[r²SCAN] ZrTi4In (space group Cmmm): stiffness coefficient c11 = 120 GPa, stiffness coefficient c12 = 88.7 GPa, stiffness coefficient c13 = 83.8 GPa, stiffness coefficient c22 = 121 GPa, stiffness coefficient c23 = 95.0 GPa, stiffness coefficient c33 = 129 GPa
[r²SCAN] VMo5B4 (space group P4/m): mean atomic volume = 11.1 Å3/atom
[r²SCAN] Ir₂CaK₃O₉ (space group P6₃/mmc, #194): K 3p electron count per atom (filled states) = 6.0, E_F-referenced center of mass of the occupied K 3p partial DOS = -12.51 eV, Ir 5d electron count per atom (filled states) = 5.9, E_F-referenced center of mass of the occupied Ir 5d partial DOS = -5.58 eV, O 2p electron count per atom (filled states) = 4.9, E_F-referenced center of mass of the occupied O 2p partial DOS = -3.14 eV
[r²SCAN] AcZrRuO6 (space group P312): E_form = -2.73 eV/atom
[r²SCAN] NiRuSi (space group Pnma): ε_2 at 3 eV excluding the intraband (Drude) term = 16, ε_2 at 5 eV excluding the intraband (Drude) term = 8.9
[r²SCAN] Y6BiP2S3 (space group C2/m): Y 4d electron count per atom (filled states) = 2.1, Bi 6s electron count per atom (filled states) = 1.5, E_F-referenced center of mass of the occupied Bi 6s partial DOS = -11.48 eV, Bi 6p electron count per atom (filled states) = 3.8, E_F-referenced center of mass of the occupied Bi 6p partial DOS = -2.72 eV, P 3p electron count per atom (filled states) = 4.0
[r²SCAN] InPd₈Sb₂ (space group Cm, #8): plasma energy = 3.91 eV, square root of the mean-square Fermi velocity = 5.14 ×10⁵ m/s, λ × ρ_0 = 17.4 ×10⁻¹⁶ Ω m², minimum plasma energy ħω_p = 3.34 eV, largest principal plasma frequency = 4.81 eV, resistivity–mean free path product along the best axis = 12.3 ×10⁻¹⁶ Ω m²
[r²SCAN] Mg₂Y (space group Pnma, #62): principal EFG component V_zz at the Y site = -2.43 ×10²¹ V/m², Y-site field-gradient asymmetry parameter = 0.74
[HSE06] MnNaCsCl₆ (space group P312, #149): calculated E_g = 2.40 eV
[r²SCAN+rVV10] RhCo₅Te₁₂ (space group C2/m, #12): mean Co Bader volume = 12.0 Å³, mean Rh Bader volume = 17.4 Å³, mean Te Bader volume = 28.6 Å³
[r²SCAN+rVV10] C28H34CdN6O10 (space group P-1): mean N Bader volume = 14.5 Å³, mean H Bader volume = 4.9 Å³, mean Cd Bader volume = 14.8 Å³, mean C Bader volume = 9.2 Å³, mean O Bader volume = 17.6 Å³
[r²SCAN] ZrTa4 (space group I4/m): shear modulus G = 51.6 GPa, tensile modulus = 140 GPa, Poisson's ratio = 0.36, mass per unit volume = 14.3 g cm⁻³, bulk modulus B = 167 GPa, universal elastic anisotropy index = 0.03